Calculated properties

[rVV10] rhombohedral Se (R-3) (remark: without LO-TO splitting): highest phonon wavenumber at q = 0 (without LO–TO splitting) = 204 1/cm; vs measured: Se (trigonal, P3121): highest zone-centre phonon 237 cm⁻¹ (A1 mode, Raman scattering)